monoclinic CoTi2Zr2 (C2/m, monoclinic); r²SCAN; elastic stiffness constant C44: 39.4 GPa; elastic stiffness constant C55: 36.0 GPa; elastic stiffness constant C66: 27.8 GPa; elastic stiffness constant C15: -13.3 GPa; elastic stiffness constant C25: 10.4 GPa; elastic stiffness constant C35: 10.9 GPa
monoclinic C2KO6Yb (C2/c, monoclinic); r²SCAN; elastic stiffness constant C46: 3.1 GPa
orthorhombic HfSc2Zr2 (Cmcm, orthorhombic); r²SCAN; elastic stiffness constant C11: 97.7 GPa; elastic stiffness constant C12: 61.8 GPa; elastic stiffness constant C13: 64.3 GPa; elastic stiffness constant C22: 101 GPa; elastic stiffness constant C23: 63.3 GPa; elastic stiffness constant C33: 95.6 GPa
monoclinic GeMn (C2/m, monoclinic); r²SCAN; elastic stiffness constant C11: 135 GPa; elastic stiffness constant C12: 36.5 GPa; elastic stiffness constant C13: 26.8 GPa; elastic stiffness constant C22: 113 GPa; elastic stiffness constant C23: 49.8 GPa; elastic stiffness constant C33: 179 GPa
AsS2 (P-1); r2SCAN+rVV10; elastic stiffness constant C45: 3.1 GPa; elastic stiffness constant C46: -1.2 GPa; elastic stiffness constant C56: 12.1 GPa
monoclinic ordered Y3SnTe0.5Se1.5 (C2/m, monoclinic); r2SCAN+rVV10; elastic stiffness constant C11: 158 GPa; elastic stiffness constant C12: 25.4 GPa; elastic stiffness constant C13: 24.5 GPa; elastic stiffness constant C22: 116 GPa; elastic stiffness constant C23: 62.6 GPa; elastic stiffness constant C33: 120 GPa
orthorhombic ordered ScSb0.25As0.75 (Cmmm, orthorhombic); r²SCAN; elastic stiffness constant C11: 156 GPa; elastic stiffness constant C12: 32.5 GPa; elastic stiffness constant C13: 69.3 GPa; elastic stiffness constant C22: 191 GPa; elastic stiffness constant C23: 33.8 GPa; elastic stiffness constant C33: 152 GPa
monoclinic As2Nb2V3 (C2/m, monoclinic); r²SCAN; elastic stiffness constant C46: 12.9 GPa
orthorhombic Co3Pd3Pt2 (Cmmm, orthorhombic); r²SCAN; elastic stiffness constant C11: 278 GPa; elastic stiffness constant C12: 154 GPa; elastic stiffness constant C13: 181 GPa; elastic stiffness constant C22: 271 GPa; elastic stiffness constant C23: 167 GPa; elastic stiffness constant C33: 266 GPa
BaSr2Ga2Al3 (P63/mmc); r²SCAN; elastic stiffness constant C11: 87.3 GPa; elastic stiffness constant C12: 21.2 GPa; elastic stiffness constant C13: 24.2 GPa; elastic stiffness constant C33: 81.8 GPa; elastic stiffness constant C44: 31.9 GPa
tetragonal BaMn2O5Tb (P4/nmm, tetragonal); r2SCAN+U; elastic stiffness constant C11: 334 GPa; elastic stiffness constant C12: 88.9 GPa; elastic stiffness constant C13: 58.4 GPa; elastic stiffness constant C33: 172 GPa; elastic stiffness constant C44: 58.0 GPa; elastic stiffness constant C66: 60.2 GPa
orthorhombic Cu4GaY (Cmmm, orthorhombic); r²SCAN; elastic stiffness constant C44: 49.8 GPa; elastic stiffness constant C55: 60.7 GPa; elastic stiffness constant C66: 49.0 GPa
orthorhombic InLa3Mg2Pt3 (Amm2, orthorhombic); r²SCAN; elastic stiffness constant C44: 27.4 GPa; elastic stiffness constant C55: 34.1 GPa; elastic stiffness constant C66: 38.0 GPa
orthorhombic Ca3SeTe2 (Immm, orthorhombic); r2SCAN+rVV10; elastic stiffness constant C44: 22.9 GPa; elastic stiffness constant C55: 43.6 GPa; elastic stiffness constant C66: 23.3 GPa
trigonal Ga2Ge2Y (P-3m1, trigonal); r²SCAN; elastic stiffness constant C11: 110 GPa; elastic stiffness constant C12: 66.2 GPa; elastic stiffness constant C13: 47.8 GPa; elastic stiffness constant C33: 112 GPa; elastic stiffness constant C44: 53.7 GPa; elastic stiffness constant C14: 11.4 GPa
ikunolite (Bi4S3) (R-3m); r2SCAN+rVV10; elastic stiffness constant C11: 81.6 GPa; elastic stiffness constant C12: 38.0 GPa; elastic stiffness constant C13: 28.8 GPa; elastic stiffness constant C33: 30.9 GPa; elastic stiffness constant C44: 22.0 GPa; elastic stiffness constant C14: 12.5 GPa
C28H28CdCl2N8 (P-1); r2SCAN+rVV10; elastic stiffness constant C44: 2.0 GPa; elastic stiffness constant C55: 10.2 GPa; elastic stiffness constant C66: 6.9 GPa; elastic stiffness constant C14: -2.7 GPa; elastic stiffness constant C15: -0.3 GPa; elastic stiffness constant C16: -5.5 GPa
rhombohedral CGaNb2 (R3m, rhombohedral); r²SCAN; elastic stiffness constant C11: 335 GPa; elastic stiffness constant C12: 96.6 GPa; elastic stiffness constant C13: 132 GPa; elastic stiffness constant C33: 308 GPa; elastic stiffness constant C44: 131 GPa; elastic stiffness constant C14: -18.9 GPa
triclinic C10H10F2O4S2 (P-1, triclinic); r2SCAN+rVV10; elastic stiffness constant C11: 26.7 GPa; elastic stiffness constant C12: 8.1 GPa; elastic stiffness constant C13: 4.7 GPa; elastic stiffness constant C22: 29.9 GPa; elastic stiffness constant C23: 7.8 GPa; elastic stiffness constant C33: 28.3 GPa
monoclinic AgFO2 (P21, monoclinic); r2SCAN+rVV10; elastic stiffness constant C11: 71.3 GPa; elastic stiffness constant C12: 31.0 GPa; elastic stiffness constant C13: 27.1 GPa; elastic stiffness constant C22: 41.8 GPa; elastic stiffness constant C23: 25.5 GPa; elastic stiffness constant C33: 39.2 GPa
cubic BiPu (Fm-3m, cubic); r2SCAN+rVV10; elastic stiffness constant C11: 137 GPa; elastic stiffness constant C12: 9.1 GPa; elastic stiffness constant C44: 11.9 GPa
YV2Al4 (I4/mmm); r²SCAN; elastic stiffness constant C11: 194 GPa; elastic stiffness constant C12: 82.1 GPa; elastic stiffness constant C13: 39.3 GPa; elastic stiffness constant C33: 214 GPa; elastic stiffness constant C44: 86.2 GPa; elastic stiffness constant C66: 102 GPa
Mn2FeZnN (P4/mmm); r²SCAN; elastic stiffness constant C11: 246 GPa; elastic stiffness constant C12: 64.9 GPa; elastic stiffness constant C13: 95.2 GPa; elastic stiffness constant C33: 315 GPa; elastic stiffness constant C44: 76.2 GPa; elastic stiffness constant C66: 66.6 GPa
tetragonal GaReSi (P4/nmm, tetragonal); r²SCAN; elastic stiffness constant C11: 416 GPa; elastic stiffness constant C12: 130 GPa; elastic stiffness constant C13: 117 GPa; elastic stiffness constant C33: 428 GPa; elastic stiffness constant C44: 191 GPa; elastic stiffness constant C66: 180 GPa
Ag2CuNiF6 (P21/c); r2SCAN+U; elastic stiffness constant C46: 1.3 GPa
monoclinic Ga5Ge2Y4 (P2/m, monoclinic); r²SCAN; elastic stiffness constant C44: 65.6 GPa; elastic stiffness constant C55: 24.1 GPa; elastic stiffness constant C66: 62.4 GPa; elastic stiffness constant C15: -8.5 GPa; elastic stiffness constant C25: 5.3 GPa; elastic stiffness constant C35: 1.9 GPa
rhombohedral AlCoO3 (R-3, rhombohedral); r2SCAN+U; elastic stiffness constant C15: 29.5 GPa
monoclinic Ag2Mo2O7 (P21/c); r²SCAN; elastic stiffness constant C46: 2.9 GPa
cubic AuPd4Se8 (F-43m, cubic); r²SCAN; elastic stiffness constant C11: 69.4 GPa; elastic stiffness constant C12: 53.6 GPa; elastic stiffness constant C44: 24.4 GPa
tetragonal CLaSnY2 (P4/mmm, tetragonal); r²SCAN; elastic stiffness constant C11: 170 GPa; elastic stiffness constant C12: 44.0 GPa; elastic stiffness constant C13: 29.3 GPa; elastic stiffness constant C33: 157 GPa; elastic stiffness constant C44: 42.9 GPa; elastic stiffness constant C66: 69.0 GPa
trigonal Ga3Ni2 (P-3m1, trigonal); r²SCAN; elastic stiffness constant C11: 238 GPa; elastic stiffness constant C12: 97.0 GPa; elastic stiffness constant C13: 78.8 GPa; elastic stiffness constant C33: 317 GPa; elastic stiffness constant C44: 70.6 GPa; elastic stiffness constant C14: -4.7 GPa
hexagonal La3PdPtRhSn3 (P-6, hexagonal); r²SCAN; elastic stiffness constant C11: 147 GPa; elastic stiffness constant C12: 56.4 GPa; elastic stiffness constant C13: 76.3 GPa; elastic stiffness constant C33: 160 GPa; elastic stiffness constant C44: 49.5 GPa